Calculated properties

When GaGeSbSe (space group P3m1) is calculated with r2SCAN+rVV10 and r2SCAN, the mean longitudinal polar phonon is 26 meV. We ran r2SCAN+SOC on n-type carriers in orthorhombic P2S6Tl2 (space group Immm) and found that its highest power factor over relaxation time (300 K) is 13 ×10¹⁰ W/(m K² s), its highest power factor over relaxation time (600 K) is 23 ×10¹⁰ W/(m K² s) and its highest power factor over relaxation time (900 K) is 28 ×10¹⁰ W/(m K² s). We ran r2SCAN meta-GGA on delafossite AgO2Sc (space group R-3m) and found that its mean phonon frequency (Ag) is 108 cm-1, its mean phonon frequency (Sc) is 274 cm-1 and its mean phonon frequency (O) is 435 cm-1. We ran r2SCAN+rVV10 on trigonal Bi3I7Se (space group P3m1) and found that its energy above hull is 5 meV/atom, its cohesive energy is 2.37 eV/atom, its density is 5.95 g/cm³ and its formation energy with spin-orbit coupling is -0.418 eV/atom.